Simulation summary

According to PET-OMat-S (machine-learned potential), Y2Hf2GeSi in P4mm has a volume of 22.5 Å³ per atom.
At the r2SCAN+D3(BJ)-ATM level, MgB₂Se₄ in No. 87 shows a mean electronic relative permittivity of 5.904 and a long-wavelength refractive index (mean over directions) of 2.430.
According to optB86b-vdW, GaInV₁₀ in No. 12 (ε_biax = +2% in the (100) plane) has a density of states within about 0.4 eV of the Fermi level of 1.099 states/eV per atom.
At the HSE level, AgCa₂NaBr₆ in No. 146 shows a calculated band gap of 4.59 eV.
At the vdW-DF-cx level, SrIn₂F₄ in No. 139 shows a calculated smallest direct gap of 2.507 eV.
According to SevenNet-0 (machine-learned potential), ZnMg₇Ge₄ in No. 215 has an energy of formation of -0.24 eV per atom.
At the HSE level, VCu3 in Pm-3m shows a density of states within about 0.2 eV of the Fermi level of 0.223 states/eV per atom, a spin polarisation near the Fermi level of -13.03 % and a largest spin moment on one atom of 2.716 μB.
According to DD-r2SCANH, 2H-SiC in No. 186 (ε_biax = +1.5% in the (112̄0) plane) has a calculated smallest direct gap of 5.361 eV. Experiment gives unstrained SiC (3C, F-43m) a smallest direct gap of 6.0 eV (298 K).
According to r²SCAN, CdMgSTe in No. 160 (ε_biax = +2% in the (0001) plane) has a strain normal to the (0001) plane of -1.458 %.
According to BLYP, PdK₂Se₂ in No. 36 has a calculated smallest direct gap of 1.304 eV.
According to GGA-PBEsol, Mo2AsP in Pmc21 has a bulk modulus of 203 GPa.
According to PET-MAD-S 1.6 (machine-learned potential), Nb6WAl in Pm-3 has a bulk modulus of 147 GPa.
According to PBEsol+DMFT, V₂CdTe₄ in No. 12 has a largest lasting moment of a d shell in the paramagnet of 2.321 μB and a largest instantaneous moment of a d shell of 2.739 μB.
At the GGA-PBEsol level, LaCsSeTe in No. 160 shows an elastic Debye temperature of 175.0 K.
According to HSE, Hg₃S₂Te in No. 44 has a calculated band gap of 0.00 eV.
At the r²SCAN level, BaZrS3 in Pm-3m shows a lowest optical phonon at the zone centre (negative if imaginary) of 26.85 cm⁻¹ and a birefringence (extraordinary less ordinary index) of 0.000.